With HSE06 hybrid DFT, we obtain for W_Ga-H complex near the a-SiO2/a-InGaZnO4 interface (2.7 Å deep in a-InGaZnO4, measured from interface 1) (remark: one site in one model; includes a wider rearrangement of the stack; an unsure charge correction; the passivant doesn't stay bonded at the defect; its depth differs with its charge; not checked against measurements) a binding energy (positive if bound) relative to interstitial H 6.0 Å into the amorphous InGaZnO4, Fermi level at the VBM of amorphous InGaZnO4 of -0.12 eV, a H dissociation energy to interstitial H 6.0 Å into a-InGaZnO4, EF at mid-gap of a-InGaZnO4 of -0.12 eV and a H binding energy relative to interstitial H 6.0 Å into a-InGaZnO4, positive if bound, EF at the CBM of a-InGaZnO4 of -0.12 eV.